Formula; Symmetry; System; Theory; Ionization potential (IP) [eV]
Hf4PtS10; C2/m, No. 12; 2D sheet, thickness 1 layer; SCAN+rVV10; 6.57
Rb2MgClBr3(100) surface; Immm, No. 71; 10.0-Å-thick slab; r²SCAN; 5.85
CsMgBi(100) surface; P4/nmm, No. 129; 7.5-Å-thick slab; HSE12s; 3.51
BaSr2CrF8(110) surface; P-1, No. 2; 7.1-Å-thick slab; r²SCAN+rVV10; 4.69